We ran BEEF-vdW on L10 NiFe and found that its density of states within about 0.4 eV of the Fermi level is 0.741 states/eV per atom, its spin polarisation near the Fermi level is -37.67 % and its largest spin moment on one atom is 2.597 μB. In experiments on Fe0.5Ni0.5 (alloy, Fm-3m), the ordered moment is 2.6 μB (for Fe, neutron diffraction and magnetometry).

When rhombohedral TiVC (space group R3m) is calculated with DFT (r2SCAN), the lattice constant a is 3.003 Å, the lattice constant c is 13.86 Å, the density is 5.103 g/cm³, the mean distance to the nearest neighbour is 2.043 Å and the shortest distance between two atoms is 2.007 Å.